DFT results

Ga3Cu4TlCl16 (C222, orthorhombic) by PBE0 -> calculated band gap in the presence of spin-orbit coupling 3.05 eV, calculated density 3.05 g cm⁻³